Computed values

elementary step *SiH → *H + *Si on Ru(10-11); harmonic transition-state theory on optB88-vdW//rev-vdW-DF2 (remark: the same calculation in rev-vdW-DF2 missed its lab check on barriers; the saddle is mainly another motion than the bond's breaking); log10 of the forward rate constant in s⁻¹ (200 °C) 7.7; log10 of the forward rate constant in s⁻¹ (300 °C) 8.7; log10 of the forward rate constant in s⁻¹ (400 °C) 9.3; log10 of the backward rate constant in s⁻¹ (300 °C, per site at unit coverages) 6.2